DFT results

compound & symmetry & case & functional & remark & initial-state Hf 4f ΔBE referenced to the defect-free host (1 atom, distance to defect center 2.5 Å, algebraic minimum over 2 nonequivalent sites at that distance) [eV] & Hf 4f BE shift vs. defect-free bulk in the initial-state approximation (single atom 2.5 Å from the defect centre, higher-valued of 2 environments at this distance) [eV] & ΔE$_{B}$(Hf 4f) w.r.t. perfect bulk (initial-state approx., 1 atom, 3.9 Å from defect center) [eV] \\
\hline
monoclinic HfO2 & P21/c & S on O's site next to Sn on Hf's site, charge +2, on the O site with 3 Hf at 2.04 to 2.14 Å & r2SCAN meta-GGA & such values missed their lab check, which had only other elements; the frozen core may make Hf's shifts 10 to 20% too large & 0.45 & 0.54 & 0.53 \\